First-principles data

Rb4KH5 (R-3m) by r²SCAN => a-axis lattice constant 4.194 Å, c-axis length 51.48 Å, density 2.452 g/cm³, mean nearest-neighbor separation 2.958 Å, minimum distance from K to its nearest neighbors 2.894 Å, distance from potassium to the furthest atom in its first coordination sphere 2.894 Å
BaSrSb2O4Cl2 (Amm2) by HSE06 => a-axis lattice constant 5.479 Å, lattice parameter b 5.761 Å, c-axis length 12.73 Å, density 4.986 g/cm³, mean nearest-neighbor separation 2.398 Å
orthorhombic yttrium indium oxide, biaxially strained by +1.5% in the (001) plane by HSE06 => a-axis lattice constant 5.867 Å, lattice parameter b 8.268 Å, c-axis length 5.397 Å, density 6.386 g/cm³, mean nearest-neighbor separation 2.161 Å, minimum distance from In to its nearest neighbors 2.124 Å
PdCuAl2 (Fm-3m) by r²SCAN => a-axis lattice constant 6.014 Å, density 6.837 g/cm³, mean nearest-neighbor separation 2.604 Å
KRb3Pt2H4 (P-4m2) by r²SCAN => a-axis lattice constant 5.703 Å, c-axis length 8.009 Å, density 4.396 g/cm³, mean nearest-neighbor separation 2.143 Å
V2Ni (Fmmm), +1% biaxial strain in the (010) plane by r²SCAN (remark: doubtful) => a-axis lattice constant 3.270 Å
CdZnS2 (P-4m2), uniaxial [001] strain of +1.6% by r²SCAN => a-axis lattice constant 3.930 Å, c-axis length 5.801 Å, density 4.484 g/cm³, mean nearest-neighbor separation 2.400 Å, minimum distance from Zn to its nearest neighbors 2.355 Å, distance from zinc to the furthest atom in its first coordination sphere 2.355 Å
HfSn2Se6 (R-3), uniaxial [11-20] strain of +1.2% by r²SCAN+D3(BJ) => a-axis lattice constant 6.615 Å, c-axis length 18.74 Å, density 6.197 g/cm³, mean nearest-neighbor separation 2.701 Å, minimum distance from Hf to its nearest neighbors 2.697 Å, distance from hafnium to the furthest atom in its first coordination sphere 2.712 Å
CuTi2P3 (P-4m2) by r²SCAN => a-axis lattice constant 3.392 Å, c-axis length 7.545 Å, density 4.824 g/cm³, mean nearest-neighbor separation 2.466 Å, average distance d_avg from P to the 5 nearest atoms 2.502 Å
GaAlSb2 (R3m) by HSE06 => a-axis lattice constant 4.352 Å, c-axis length 42.65 Å, density 4.846 g/cm³, mean nearest-neighbor separation 2.663 Å
rhombohedral BiFeO3 (R3c) by r²SCAN => a-axis lattice constant 5.578 Å, c-axis length 13.87 Å, density 8.342 g/cm³, mean nearest-neighbor separation 2.011 Å; vs experiment: a = 5.588, c = 13.867 Å (trigonal), density 8.31 g/cm³ (polycrystal, pycnometer)
Ca2MgPAs (Cmc2_1) by r²SCAN => a-axis lattice constant 4.219 Å, lattice parameter b 15.94 Å, c-axis length 7.286 Å, density 2.851 g/cm³, mean nearest-neighbor separation 2.708 Å, average distance d_avg from Mg to the 4 nearest atoms 2.627 Å
Sn3Si7 (I-4m2), uniaxial [110] strain of -1.5% by r²SCAN => a-axis lattice constant 4.038 Å, c-axis length 29.29 Å, density 3.845 g/cm³, mean nearest-neighbor separation 2.465 Å, minimum distance from Sn to its nearest neighbors 2.557 Å, distance from tin to the furthest atom in its first coordination sphere 2.737 Å
gold difluoride (Cmce), uniaxial [001] strain of -2% by r²SCAN+D3(BJ) => a-axis lattice constant 6.000 Å, lattice parameter b 5.931 Å, c-axis length 5.097 Å, density 8.604 g/cm³, mean nearest-neighbor separation 2.088 Å, minimum distance from F to its nearest neighbors 2.088 Å
Sn2GeSiO8 (Imm2) by PBEsol => a-axis lattice constant 6.437 Å, lattice parameter b 6.470 Å, c-axis length 5.999 Å, density 6.196 g/cm³, mean nearest-neighbor separation 1.861 Å
TiCrN2 (C2/m) by r²SCAN => a-axis lattice constant 5.184 Å, lattice parameter b 2.993 Å, c-axis length 5.037 Å, density 5.786 g/cm³, mean nearest-neighbor separation 2.086 Å, average distance d_avg from Cr to the 6 nearest atoms 2.078 Å